{"compound": "Cu2MnSiSe4", "space_group": "Pmn21, No. 31", "method": "HSE06", "calculated band gap E_g [eV]": 2.10}
{"compound": "Ir2Si", "space_group": "Pnma, No. 62", "method": "r2SCAN", "atomic volume [Å³ per atom]": 13.4}
{"compound": "A15 V3Sb", "method": "r2SCAN", "formation enthalpy [eV/atom]": -0.28}
{"compound": "Sc2Tc3Fe", "space_group": "P63/mmc, No. 194", "method": "r²SCAN+DMFT at 600 K with a fixed double counting, paramagnetic", "energy gap from paramagnetic DMFT [eV]": 0.0, "largest single-axis instantaneous local moment from dynamical mean-field theory [μB]": 2.02, "largest long-time local moment (z component, paramagnetic DMFT) [μB]": 0.91}
{"compound": "chalcopyrite AgInS2", "space_group": "I-42d", "method": "r2SCAN", "mass density [g/cm3]": 4.84, "energy relative to competing phases [meV atom⁻¹]": -31, "cohesive energy E_c [eV/atom]": 3.37, "experiment": "density = 5 g/cm³ (chalcopyrite, low-temperature form)"}
{"compound": "ordered MgSn0.5Ge0.5N2", "space_group": "Pc, No. 7", "method": "r2SCAN", "atomic volume [Å³ per atom]": 12.8}
{"compound": "MnNi4Al3", "space_group": "R-3m, No. 166", "method": "r2SCAN", "bulk elastic modulus [GPa]": 170}
{"compound": "ordered Hf0.5Ti0.5Ru", "space_group": "Fm-3m, No. 225", "system": "(331)-oriented surface", "method": "r2SCAN", "work function Φ [eV]": 3.99}
{"compound": "CuZrTiS4", "space_group": "Imma, No. 74", "method": "r2SCAN", "mass density [g/cm3]": 4.13, "energy relative to competing phases [meV atom⁻¹]": 5, "cohesive energy E_c [eV/atom]": 5.17, "total DOS at the Fermi energy [per eV per atom]": 0.44}
{"compound": "MgFe2O(PO4)2", "space_group": "Pnma, No. 62", "method": "r²SCAN+U", "bulk elastic modulus [GPa]": 79}
{"compound": "FeCo7", "space_group": "Im-3m, No. 229", "system": "double counting: fixed, bands: r2scan, kelvin: 600", "method": "r²SCAN+DMFT at 600 K with a fixed double counting, paramagnetic", "energy gap from paramagnetic DMFT [eV]": 0.0, "largest long-time local moment (z component, paramagnetic DMFT) [μB]": 2.28, "largest single-axis instantaneous local moment from dynamical mean-field theory [μB]": 2.60}
{"compound": "K2ZrGe2O7", "space_group": "C2/c, No. 15", "system": "(10-1)-oriented surface", "method": "r2SCAN", "VBM depth below vacuum [eV]": 5.64}
{"compound": "Ca3Ga2O6", "space_group": "P21/c, No. 14", "method": "HSE06", "atomic volume [Å³ per atom]": 13.5}
{"compound": "Sr2MgTeO6", "space_group": "C2/m, No. 12", "method": "r2SCAN", "mass density [g/cm3]": 5.65, "energy relative to competing phases [meV atom⁻¹]": -64, "cohesive energy E_c [eV/atom]": 5.01}
{"compound": "LaZnAl3", "space_group": "I4mm, No. 107", "method": "r2SCAN", "formation enthalpy [eV/atom]": -0.47}
{"compound": "TiV5", "space_group": "P-1, No. 2", "system": "(122)-oriented surface", "method": "r2SCAN", "work function Φ [eV]": 4.32}
{"compound": "Mn3B", "space_group": "Cmcm", "method": "r2SCAN", "magnetic moment [μB per atom]": 0.00}
{"compound": "Heusler Co2MnSi", "space_group": "Fm-3m, No. 225", "system": "(331)-oriented surface", "method": "r2SCAN", "work function Φ [eV]": 4.34}
{"compound": "Li4SeO5", "space_group": "C2/c, No. 15", "method": "G0W0 with the Bethe-Salpeter equation (from r²SCAN)", "lowest zero-momentum exciton energy E_X (G0W0/BSE) [eV]": 5.05, "calculated excitonic binding energy entering the optical bandgap [eV]": 1.55}
{"compound": "CdZnTe2", "space_group": "P-4m2", "method": "r²SCAN+rVV10", "formation enthalpy [eV/atom]": -0.51}
{"compound": "Pr2SnSi2S8", "space_group": "Cc, No. 9", "method": "r2SCAN", "mass density [g/cm3]": 3.71, "energy relative to competing phases [meV atom⁻¹]": -2}
{"compound": "LaRu2Ge2", "space_group": "I4/mmm, No. 139", "method": "r2SCAN", "mass density [g/cm3]": 8.58, "energy relative to competing phases [meV atom⁻¹]": -129, "cohesive energy E_c [eV/atom]": 5.59, "total DOS at the Fermi energy [per eV per atom]": 0.38}
{"compound": "YRuO3", "space_group": "Pnma", "method": "r2SCAN", "bulk elastic modulus [GPa]": 204}
{"compound": "Mo2N", "space_group": "I41/amd", "method": "PBEsol", "mass density [g/cm3]": 9.68, "energy relative to competing phases [meV atom⁻¹]": 16, "total DOS at the Fermi energy [per eV per atom]": 0.75, "experiment": "density = 9.3 g/cm³ (β, tetragonal)"}